Simulation summary

compound & symmetry & system & method & largest shift of a host atom [Å] \\
\hline
SnPtS2Se2 & P3m1 & neutral Sn interstitial, 24-atom cell & PBE+D3(BJ) & 1.787 \\